Calculated properties

hybrid DFT (HSE06) run on monoclinic Sc6SiSe3S2 (C2/m, No. 12), (010) face, 11.2 Å thick film (remark: doubtful: it includes the strain energy of another functional's geometry) finished: γ_surf = 0.98 J m-2
WC run on rhombohedral SrPdF6 (R-3m, No. 166), (11-20) face, 14.5 Å thick film (remark: doubtful: it includes the strain energy of another functional's geometry) finished: γ_surf = 0.14 J m-2
EAM (force field) run on monoclinic Ti2TaW2Mo4 (C2/m, No. 12), (001) face, 20.1 Å thick film finished: γ_surf = 1.72 J m-2
SG4 run on tetragonal Cd2Hg2ZnSe5 (I-4m2, No. 119), (100) face, 8.5 Å thick film (remark: doubtful: it includes the strain energy of another functional's geometry) finished: γ_surf = 0.23 J m-2